Within LDA, TiPt2Se6 (P-3m1) (at 8 GPa) is found to have a DOS near E$_F$ (about ±0.2 eV) of 0.293 states/eV per atom.
Ca2SrBr6 (P-62m) was studied in HSE06, where its formation energy equals -2.20 eV atom⁻¹.
Within PBEsol+U, MgHg2Zn2O5 (R3m) is found to have a calculated band gap of 0.00 eV.
Within PBEsol+DMFT, LaNiP (I4$_1$md) is found to have a largest screened d-shell local moment in the paramagnetic phase of 0.048 Bohr magnetons, a maximum instantaneous local moment of a d shell of 0.994 Bohr magnetons and a mass enhancement m*/m of 1.148.
Within HISS, NiSiGe (F-43m) is found to have a calculated band gap of 0.00 eV.
YBiO2S (P3m1) (on the lattice of LaBiO2S) was studied in PBEsol, where its frequency of the lowest Γ-point optical mode (negative values denote imaginary frequencies) equals 78.20 cm-1.
MgZr$_2$Rh (P4mm) (at 6 GPa) was studied in optB86b-vdW, where its DOS near E$_F$ (about ±0.2 eV) equals 0.475 states/eV per atom and its ⟨v$_F$⟩ equals 4.157 10⁵ m/s.
Within PET-MAD-S 1.6 (machine-learned potential), LaYP$_2$ (P4/mmm) is found to have an elastic stiffness c44 of 40.94 GPa, an isotropic Poisson ratio (VRH) of 0.218, a longitudinal acoustic velocity (polycrystalline average) of 5.622 km s⁻¹, a v$_t$ (polycrystal) of 3.375 km s⁻¹ and a θ$_D$^el of 378.1 K.
ZnPI (Cmcm) was studied in LDA (remark: without LO-TO splitting), where its highest Γ-point phonon frequency equals 381 cm-1.
Al$_3$BN$_3$P (P3m1) (on the lattice of Ga3BN3P) was studied in PBEsol+D3(BJ)-ATM (remark: without LO-TO splitting), where its highest Γ-point phonon frequency equals 870 cm-1.
Nb$_6$As$_5$P (P$\bar{6}$2m) (on the lattice of Mo6As5P) was studied in WC, where its DOS near E$_F$ (about ±0.4 eV) equals 0.308 states/eV per atom.
TiGaSi (Cmcm) (+2.4% biaxial strain in the (001) plane, other dimensions held) was studied in SevenNet-0 (machine-learned potential), where its strain energy E$_s$ equals 13.54 meV/atom and its avg. in-plane stress (+ = tension) equals 5.769 GPa.